{"compound": "Bi2SnO6", "space_group": "P312, #149", "method": "AFQMC on cohesion (against r²SCAN)", "auxiliary-field quantum Monte Carlo correction to the cohesive energy [eV atom⁻¹]": 0.00}
{"compound": "VSe", "space_group": "P63/mmc", "method": "HSE", "computed band gap [eV]": 2.6}
{"compound": "Na2SrSnSe4", "space_group": "I-42m, #121", "method": "HSE", "computed direct gap Eg^dir [eV]": 2.91}
{"compound": "InWN3", "space_group": "R-3m, #166", "method": "r²SCAN", "computed direct gap Eg^dir [eV]": 2.15}